Calculated properties

We ran DFT (LDA) on the Ag<sub>i</sub><sup>0</sup> defect in ZnAg<sub>2</sub>Sr (space group R3m, #160) (32-atom cell, μ<sub>i</sub> = μ<sub>i</sub>(pure element)) (remark: doubtful: it includes the strain energy of another functional's geometry) and found that its defect formation energy is -0.15 eV. When the Ti<sub>Co</sub><sup>0</sup> defect (6-fold site) in inverse spinel TiCo<sub>2</sub>O<sub>4</sub> (space group Imma, #74) (28-atom cell, μ<sub>i</sub> = μ<sub>i</sub>(pure element)) is calculated with DFT-HSE06 (remark: not the ground state; doubtful: it includes the strain energy of another functional's geometry), the defect formation energy is -2.98 eV. We ran DFT-HSE06 on the O<sub>i</sub><sup>0</sup> defect in GaIn<sub>6</sub>Sb<sub>7</sub> (space group P1, #1) (28-atom cell, μ<sub>i</sub> = μ<sub>i</sub>(pure element)) (remark: doubtful: it includes the strain energy of another functional's geometry) and found that its defect formation energy is -1.32 eV. We ran r2SCAN+D4 on the V<sub>Te</sub><sup>0</sup> defect (site 3 of 4) in ordered Cd<sub>0.75</sub>Zn<sub>0.25</sub>Te (space group Pm, #6) (32-atom cell, μ<sub>i</sub> = μ<sub>i</sub>(pure element)) (remark: doubtful: it includes the strain energy of another functional's geometry) and found that its defect formation energy is 2.95 eV. We ran DFT-r2SCAN on the Cu<sub>In</sub><sup>0</sup> defect in InCuS<sub>2</sub> (space group R3m, #160) (28-atom cell, μ<sub>i</sub> = μ<sub>i</sub>(pure element)) and found that its defect formation energy is 0.23 eV. We ran DFT (LDA) on a neutral Li-on-Os antisite in LiOsCl6 (space group C2/m) (32-atom cell, from the pure elements) (remark: doubtful: it includes the strain energy of another functional's geometry) and found that its defect formation energy is 1.16 eV. We ran DFT (LDA) on the Al<sub>As</sub><sup>0</sup> defect in ordered Al<sub>0.75</sub>Ga<sub>0.25</sub>Sb<sub>0.75</sub>As<sub>0.25</sub> (space group R3m, #160) (32-atom cell, μ<sub>i</sub> = μ<sub>i</sub>(pure element)) (remark: doubtful: it includes the strain energy of another functional's geometry) and found that its defect formation energy is 2.61 eV. When the V<sub>Y</sub><sup>0</sup> defect (14-fold site) in In<sub>2</sub>NiY<sub>6</sub> (space group P-62m, #189) (27-atom cell, μ<sub>i</sub> = μ<sub>i</sub>(pure element)) is calculated with r2SCAN+SOC (remark: doubtful: it includes the strain energy of another functional's geometry), the defect formation energy is 2.09 eV. When the V<sub>Ca</sub><sup>0</sup> defect in ordered CaPt<sub>2</sub>Sn<sub>0.5</sub>Si<sub>1.5</sub> (space group P-4m2, #115) (30-atom cell, μ<sub>i</sub> = μ<sub>i</sub>(pure element)) is calculated with PET-OMat-S (machine-learned potential), the defect formation energy is 3.10 eV. We ran r2SCAN+SOC on a neutral Y vacancy (site 1 of 2) in Y8Sn5Bi (space group I-4) (28-atom cell, from the pure elements) (remark: doubtful: it includes the strain energy of another functional's geometry) and found that its defect formation energy is 2.06 eV. We ran DFT-r2SCAN on the V<sub>Ag</sub><sup>0</sup> defect (site 1 of 2) in GaAg<sub>2</sub>ScS<sub>4</sub> (space group I-4, #82) (32-atom cell, μ<sub>i</sub> = μ<sub>i</sub>(pure element)) (remark: doubtful: it includes the strain energy of another functional's geometry) and found that its defect formation energy is 1.38 eV. We ran DFT-r2SCAN on the V<sub>O</sub><sup>0</sup> defect (site 1 of 6) in NbZnLaBaO<sub>6</sub> (space group P1, #1) (40-atom cell, μ<sub>i</sub> = μ<sub>i</sub>(pure element)) and found that its defect formation energy is 5.60 eV. When the V<sub>Cl</sub><sup>0</sup> defect (2-fold site) in a sheet of AuAgCl<sub>4</sub> (36-atom cell, μ<sub>i</sub> = μ<sub>i</sub>(pure element)) is calculated with DFT-HSE06, the defect formation energy is 1.32 eV. We ran DFT-PBEsol on the Zn<sub>i</sub><sup>0</sup> defect in ZnAu<sub>3</sub>Y<sub>4</sub> (space group Pmm2, #25) (32-atom cell, μ<sub>i</sub> = μ<sub>i</sub>(pure element)) and found that its defect formation energy is 0.65 eV. When the V<sub>O</sub><sup>0</sup> defect (3-fold site) in Al<sub>3</sub>PO<sub>7</sub> (space group R3m, #160) (33-atom cell, μ<sub>i</sub> = μ<sub>i</sub>(pure element)) is calculated with DFT-HSE06 (remark: doubtful: it includes the strain energy of another functional's geometry), the defect formation energy is 7.22 eV. We ran BEEF-vdW on the V<sub>Bi</sub><sup>0</sup> defect in Bi<sub>2</sub>RuSc<sub>6</sub> (space group P-62m, #189) (27-atom cell, μ<sub>i</sub> = μ<sub>i</sub>(pure element)) (remark: doubtful: it includes the strain energy of another functional's geometry) and found that its defect formation energy is 2.89 eV.